{"formula": "tetragonal Pd15La4K", "sg": "P4/mmm, No. 123", "xc": "r2SCAN", "remark": "the magnetic order is undecided", "net magnetization [μB/atom]": 0.03}
{"formula": "AuGaSe2", "sg": "I-42d", "xc": "r2SCAN+rVV10", "cell volume per atom [Å³/atom]": 24.2}
{"formula": "monoclinic BaGe2O5", "sg": "C2/m, No. 12", "xc": "r2SCAN", "ρ [g cm⁻³]": 6.04, "cohesive energy (E_coh) [eV/atom]": 5.23}
{"formula": "hexagonal Mo4SeS7", "sg": "P63mc, No. 186", "xc": "the study of doping limits (r2SCAN+rVV10, against HSE06's band edges)", "E_F − E_V at the p-type doping limit [eV]": -1.26, "CBM energy minus n-type Fermi-level pinning energy [eV]": -0.98}
{"formula": "tetragonal Pt8V", "sg": "I4/mmm, No. 139", "xc": "r2SCAN", "elastic shear modulus [GPa]": 89, "elastic modulus [GPa]": 241}
{"formula": "cubic MgCe6N8", "sg": "Fm-3m, No. 225", "xc": "HSE06", "computed bandgap [eV]": 0.00}
{"formula": "tetragonal ZnLi2Ge5", "sg": "I-42d, No. 122", "xc": "r2SCAN+rVV10", "net magnetization [μB/atom]": 0.00}
{"formula": "triclinic In3CuSe5", "sg": "P1, No. 1", "xc": "r2SCAN+rVV10", "cell volume per atom [Å³/atom]": 26.7}
{"formula": "1T-NiLi2O2", "xc": "r2SCAN+U", "ρ [g cm⁻³]": 4.18, "formation energy with respect to competing phases [meV per atom]": 0}
{"formula": "tetragonal CdCu2Ge5S12", "sg": "I-4, No. 82", "xc": "r2SCAN", "ΔH_f [eV/atom]": -0.42}
{"formula": "tetragonal scheelite VBiO4", "xc": "r2SCAN+rVV10", "ΔH_f [eV/atom]": -2.17}
{"formula": "orthorhombic Ca2NF", "sg": "Pnma, No. 62", "xc": "revTPSS", "ρ [g cm⁻³]": 3.05}